Calculated properties

According to HSE06, FeCo2Ni2 [R3m] (-0.75% biaxial strain in the (0001) plane) has a computed band-gap energy of 0.00 eV.
At the PET-OMat-S (machine-learned potential) level, Mo2Fe3Al [P4/mmm] shows a bulk elastic modulus of 176 GPa.
According to r²SCAN, monoclinic La2IrRu2Ni [C2/m] has an electronic density of states near the Fermi level (within about 0.2 eV) of 0.753 states/eV per atom.
According to LDA, β-stannous sulfide [Cmcm] (uniaxial strain ∥ [010]: -1.6%) has a median optical transition energy E_med of 2.367 eV.